DFT results

a single Ir_N substitution 2.1 Å below the (100) surface of TiN (Ir relaxes off the site) was studied in rev-vdW-DF2, where its vertical offset of Ir above the highest atoms of the clean substrate equals -1.34 angstrom, its off-site displacement of Ir equals 0.81 angstrom, its nearest-neighbor Ir–Ti distance equals 2.22 angstrom, its Bader net atomic charge Q(Ir) equals -1.27 e and its maximum host-atom displacement Δr_max equals 1.06 angstrom. Within rev-vdW-DF2, Ir substituting for one Nb atom at a depth of 0.7 Å in Si-terminated NbSi₂(101̄2) is found to have a vertical offset of Ir above the highest atoms of the clean substrate of -1.03 angstrom, an off-site displacement of Ir of 0.29 angstrom, a nearest-neighbor Ir–Si distance of 2.42 angstrom, a nearest-neighbor Ir–Nb distance of 3.01 angstrom, a Bader net atomic charge Q(Ir) of -1.30 e and a maximum host-atom displacement Δr_max of 0.43 angstrom. Ir substituting for one Mo atom at a depth of 4.1 Å in Si-terminated Mo₃Si(110) was studied in rev-vdW-DF2, where its vertical offset of Ir above the highest atoms of the clean substrate equals -4.11 angstrom, its off-site displacement of Ir equals 0.06 angstrom, its nearest-neighbor Ir–Mo distance equals 2.50 angstrom, its nearest-neighbor Ir–Si distance equals 2.72 angstrom, its Bader net atomic charge Q(Ir) equals -1.04 e and its maximum host-atom displacement Δr_max equals 0.08 angstrom.